First-principles data

[ωB97X-D3(BJ)] reactant complex of the gas-phase reaction Hf(N(CH3)2)4 + Si(NH2)4 → Hf(NHSi(NH2)3)(N(CH3)2)3 + HN(CH3)2, singlet; second reactant: a molecular model of an amino group; surface modeled: silicon nitride: Hf-N distance (bond that the reaction breaks) = 2.33 Å, Hf-N Mayer bond order (bond that the reaction breaks) = 0.46, H-N distance (bond that the reaction breaks) = 1.01 Å, H-N Mayer bond order (bond that the reaction breaks) = 0.92, Hf-N distance (bond that the reaction forms) = 2.42 Å, Hf-N Mayer bond order (bond that the reaction forms) = 0.39
[B3LYP-D4/C-PCM] the first intermediate in the aqueous cleavage of the Hf-N bond of Hf(OH)3-NH2 (a cluster model of the oxidised surface of a nitride of Hf) by HF2⁻, 3 further explicit waters, etchant at 1 mol/L, a path on which the metal first binds the new group; at this point: with the bond whole and a new group other than water on the metal: Hf-N distance (bond to the leaving group) = 2.411 Å, Hf-F distance (new bond) = 2.026 Å, angle between the new bond and the bond to the leaving group = 81 degrees
[B3LYP-D4/C-PCM] first transition state in the aqueous cleavage of the Hf-N bond of Hf(OH)3-NH2 (a cluster model of the oxidised surface of a nitride of Hf) by H2O2 (keeping its O-O bond), 3 further explicit waters, etchant at 1 mol/L, a path on which the metal first binds the new group; at this point: Hf-O forms: Hf-N distance (bond to the leaving group) = 2.392 Å, magnitude of the imaginary frequency = 32 cm-1, Hf-O distance (forming bond) = 3.367 Å, angle between the forming bond and the bond to the leaving group = 86 degrees
[ωB97X-D3(BJ)] gaseous Hf(NMe2)3⁻, singlet, anion of: tris(dimethylamido)hafnium (remark: more diffuse functions might bind the anion more): Hf-N distance (center to ligand) = 2.074 Å, smallest N-Hf-N angle = 119 degrees, largest N-Hf-N angle = 120 degrees
[ωB97X-D3(BJ)] the gas-phase reaction Hf(CH3CH2NCH3)4 + SiH3OH → Hf(CH3CH2NCH3)3(OSiH3) + CH3CH2NHCH3, second reactant: a molecular model of a lone silanol, in its smallest model; surface modeled: silica: Hf-N distance (reacting bond in the first reactant) = 2.06 Å, Hf-N Mayer bond order (reacting bond in the first reactant) = 1.04, Hirshfeld charge on the Hf in the first reactant = 0.68 e, H-O distance (reacting bond in the second reactant) = 0.96 Å, H-O Mayer bond order (reacting bond in the second reactant) = 0.94
[B3LYP-D4/C-PCM] intermediate in the aqueous cleavage of the Hf-N bond of Hf(OH)3-NHHf(OH)3 (a cluster model of the oxidised surface of a nitride of Hf) by HF with H3O⁺, 3 further explicit waters, etchant at 1 mol/L, its parts already together, a path on which the metal first binds the new group; at this point: with the bond whole and a new group other than water on the metal: Hf-N distance (bond to the leaving group) = 2.333 Å, Hf-F distance (new bond) = 1.989 Å, angle between the new bond and the bond to the leaving group = 88 degrees
[PBE0-D3(BJ)] gaseous Hf(NMe2)(OiPr)3: Hf-N distance (centre to ligand) = 2.031 Å, Hf-O distance (centre to ligand) = 1.929 Å, intrinsic atomic orbital charge on the central Hf = 1.50 e, Bader charge on the central Hf = 2.61 e
[ωB97X-D3(BJ)] gas-phase reaction HfCpCl3 + SiH3NHSiH3 → Hf(N(SiH3)2)Cl3 + CpH, second reactant: a molecular model of an imide bridge; surface modeled: silicon nitride: Hf-N distance (new bond in the first product) = 2.01 Å, Hf-N Mayer bond order (new bond in the first product) = 1.04, Hirshfeld charge on the Hf in the first product = 0.66 e, H-C distance (new bond in the second product) = 1.11 Å, H-C Mayer bond order (new bond in the second product) = 0.92
[ωB97X-D3(BJ)] gaseous Hf(NCO)3⁻, singlet, anion of: tris(isocyanato)hafnium: Hf-N distance (center to ligand) = 2.089 Å, N-Hf-N angle = 120 degrees
[ωB97X-D3(BJ)] gaseous Hf(NMe2)(OH)3, name: (dimethylamido)trihydroxohafnium: Hf-N distance = 2.036 Å, Hf-O distance (center to ligand) = 1.941 Å, smallest N-Hf-O angle = 106 degrees, largest N-Hf-O angle = 110 degrees, smallest O-Hf-O angle = 109 degrees, largest O-Hf-O angle = 115 degrees
[ωB97X-D3(BJ)] gas-phase reaction Hf(N(CH3)2)3Cp + SiH3NHSiH3 → Hf(N(SiH3)2)(N(CH3)2)2Cp + HN(CH3)2, second reactant: a molecular model of an imide bridge; surface modeled: silicon nitride: Hf-N distance (reacting bond in the first reactant) = 2.05 Å, Hf-N Mayer bond order (reacting bond in the first reactant) = 1.04, Hirshfeld charge on the Hf in the first reactant = 0.63 e, H-N distance (reacting bond in the second reactant) = 1.01 Å, H-N Mayer bond order (reacting bond in the second reactant) = 0.91
[ωB97X-D3(BJ)] product complex of the gas-phase reaction Hf(N(CH3)2)3Cp + HOSiH2OSiH2OH → Hf(OSiH2OSiH2OH)(N(CH3)2)2Cp + HN(CH3)2, singlet; second reactant: a molecular model of a pair of neighbouring silanols; surface modeled: silica: Hf-N distance (bond that the reaction breaks) = 2.48 Å, Hf-N Mayer bond order (bond that the reaction breaks) = 0.30, H-O distance (bond that the reaction breaks) = 2.46 Å, H-O Mayer bond order (bond that the reaction breaks) = 0.00, Hf-O distance (bond that the reaction forms) = 2.02 Å, Hf-O Mayer bond order (bond that the reaction forms) = 0.82
[B3LYP-D4/C-PCM] third intermediate in the aqueous cleavage of the Hf-N bond of Hf(NH2)3-NHHf(NH2)3 (a cluster model of a nitrogen-rich nitride of Hf) by H3PO4, 3 further explicit waters, etchant at 1 mol/L, a path on which the metal first binds the new group; at this point: with the bond whole and a new group other than water on the metal: Hf-N distance (bond to the leaving group) = 2.273 Å
[ωB97X-D3(BJ)] gas-phase reaction Hf(CH3)2Cp2 + cyclo[NHSiH2NHSiH2] → Hf(cyclo[NSiH2NHSiH2])(CH3)2Cp + CpH, second reactant: a molecular model of a silazane ring of two Si; surface modeled: silicon nitride: Hf-N distance (new bond in the first product) = 2.03 Å, Hf-N Mayer bond order (new bond in the first product) = 0.99, Hirshfeld charge on the Hf in the first product = 0.67 e, H-C distance (new bond in the second product) = 1.11 Å, H-C Mayer bond order (new bond in the second product) = 0.92
[ωB97X-D3(BJ)] gaseous Hf(NH2)3⁻, singlet, anion of: triamidohafnium: Hf-N distance (center to ligand) = 2.074 Å, smallest N-Hf-N angle = 114 degrees, largest N-Hf-N angle = 127 degrees
[ωB97X-D3(BJ)] gaseous Hf(NH3), name: amminehafnium: Hf-N distance = 2.428 Å
[B3LYP-D4/C-PCM] second transition state in the aqueous cleavage of the Hf-N bond of Hf(NH2)3-NHHf(NH2)3 (a cluster model of a nitrogen-rich nitride of Hf) by F⁻, 3 further explicit waters, etchant at 1 mol/L, a path on which the metal first binds the new group; at this point: Hf-N breaks: Hf-N distance (bond to the leaving group) = 3.249 Å, magnitude of the imaginary frequency = 94 cm-1
[ωB97X-D3(BJ)] gaseous Hf(NH2), name: amidohafnium: Hf-N distance = 1.996 Å
[B3LYP-D4/C-PCM] intermediate in the aqueous cleavage of the Hf-N bond of Hf(NH2)3-NHHf(NH2)3 (a cluster model of a nitrogen-rich nitride of Hf) by F⁻, 3 further explicit waters, etchant at 1 mol/L, a path on which the metal first binds the new group; at this point: with the bond whole and a new group other than water on the metal: Hf-N distance (bond to the leaving group) = 2.352 Å
[ωB97X-D3(BJ)] metathesis reaction HfI₄(g) + SiH₃N(CH₃)₂(g) → Hf(N(CH₃)₂)I3(g) + SiH₃I(g): Hf-N distance (new bond in the first product) = 1.97 Å, Hf-N Mayer bond order (new bond in the first product) = 1.24, Hirshfeld charge on the Hf in the first product = 0.48 e, Si-I distance (new bond in the second product) = 2.42 Å, Si-I Mayer bond order (new bond in the second product) = 1.14, Hirshfeld charge on the Si in the second product = 0.28 e
[ωB97X-D3(BJ)] gas-phase reaction HfCl4 + Si(NH2)4 → Hf(NH2)Cl3 + SiCl(NH2)3, second reactant: a molecular model of an amino group; surface modeled: silicon nitride: Hf-N distance (new bond in the first product) = 2.00 Å, Hf-N Mayer bond order (new bond in the first product) = 1.21, Hirshfeld charge on the Hf in the first product = 0.70 e, Si-Cl distance (new bond in the second product) = 2.07 Å, Si-Cl Mayer bond order (new bond in the second product) = 1.10, Hirshfeld charge on the Si in the second product = 0.44 e
[B3LYP-D4/C-PCM] the first transition state in the aqueous cleavage of the Hf-N bond of Hf(NH2)3-NHHf(NH2)3 (a cluster model of a nitrogen-rich nitride of Hf) by H3PO4, 3 further explicit waters, etchant at 1 mol/L, a path on which the metal first binds the new group; at this point: Hf-O forms: Hf-N distance (bond to the leaving group) = 2.098 Å, magnitude of the imaginary frequency = 58 cm-1, Hf-O distance (forming bond) = 3.478 Å, angle between the forming bond and the bond to the leaving group = 83 degrees
[PBE0-D3(BJ)] gaseous Hf(NMe2)3(OH): Hf-N distance (centre to ligand) = 2.029 Å, Hf-O distance (centre to ligand) = 1.945 Å, intrinsic atomic orbital charge on the central Hf = 1.44 e, Bader charge on the central Hf = 2.51 e
[B3LYP-D4/C-PCM] Hf(OH)₃–NH₂ in aqueous solution, before any attack on the bond shown by the dash, its lowest tautomer has a proton moved: Hf-N distance (bond to the leaving group) = 2.302 Å